DFT results

With rev-vdW-DF2 with spin-orbit coupling, we obtain for a 3-layer stack of WSe2 in AbA CaC AbA stacking (sites lettered from the bottom, anions in capitals) (remark: not checked against measurements) a VB edge position at K relative to E<sub>vac</sub> on the upper side of -5.076 eV, a layer-projected weight of the valence band maximum (VBM) on layer 1 from the bottom of 49 %, a layer-projected weight of the valence band maximum (VBM) on layer 2 from the bottom of 1 %, a layer-projected weight of the valence band maximum (VBM) on layer 3 from the bottom of 49 %, a conduction band edge E<sub>c</sub> at 0.56 of the Γ–K distance from the zone center, relative to the vacuum level on the upper side of -4.096 eV and a CBM weight on layer 1 from the bottom of 22 %.
Calculations on a 4-layer MoS<sub>2</sub> slab with the stacking sequence AbA-BaB-AbA-BaB (registry given bottom first, anions in caps) with rev-vdW-DF2 (remark: not checked against measurements) yield a VB edge position relative to E<sub>vac</sub> on the upper side of -5.573 eV and an E<sub>C</sub> − E<sub>vac</sub>,top of -4.591 eV.
With optB86b-vdW, we obtain for a 5-layer stack of WS2 in AbA BaB AcA CaC AcA stacking (registry given bottom first, anions in caps) (remark: not checked against measurements) a VB edge position relative to E<sub>vac</sub> on the upper side of -5.354 eV and an E<sub>C</sub> − E<sub>vac</sub>,top of -4.260 eV.
With HSE06 on r2SCAN+rVV10 geometries, we obtain for a 4-layer stack of BN in Ab Bc Cb Ba stacking (registry given bottom first, anions in caps) (remark: not checked against measurements) a VB edge position at K relative to E<sub>vac</sub> on the upper side of -6.396 eV, a layer-projected weight of the valence band maximum (VBM) on layer 1 from the bottom of 100 %, a layer-projected weight of the valence band maximum (VBM) on layer 2 from the bottom of 0.00 %, a layer-projected weight of the valence band maximum (VBM) on layer 3 from the bottom of 0.00 %, a layer-projected weight of the valence band maximum (VBM) on layer 4 from the bottom of 0.00 % and an E<sub>C</sub>(M) − E<sub>vac</sub>,top of -0.888 eV.
Calculations on a 2 QL α-In<sub>2</sub>Se<sub>3</sub> film (AbBcA BaCcB from bottom to top, four-coordinate sides on the outside) (vertical pressure P<sub>z</sub> = 1 GPa, site labels in bottom-up order, uppercase anions) with r2SCAN+rVV10 (remark: not checked against measurements; a layer's own planes slip at some shifts, so it may keep its form only by symmetry) yield a VBM relative to the vacuum level above (at 0.38 of the way from Γ to K) of -5.225 eV, a layer-projected weight of the valence band maximum (VBM) on layer 1 from the bottom of 51 %, a layer-projected weight of the valence band maximum (VBM) on layer 2 from the bottom of 49 %, a conduction band edge at Γ with respect to the vacuum level above the slab of -4.261 eV, a CBM weight on layer 1 from the bottom of 48 % and a CBM weight on layer 2 from the bottom of 52 %.
Calculations on a 5-layer stack of H-MoTe2 in AbA BcB CaC AbA BcB stacking (registry given bottom first, anions in caps) with r2SCAN+rVV10 (remark: not checked against measurements) yield an E<sub>v</sub>(Γ) vs. top-surface vacuum level of -5.061 eV, a layer-projected weight of the valence band maximum (VBM) on layer 1 from the bottom of 0.00 %, a layer-projected weight of the valence band maximum (VBM) on layer 2 from the bottom of 3 %, a layer-projected weight of the valence band maximum (VBM) on layer 3 from the bottom of 21 %, a layer-projected weight of the valence band maximum (VBM) on layer 4 from the bottom of 52 % and a layer-projected weight of the valence band maximum (VBM) on layer 5 from the bottom of 23 %.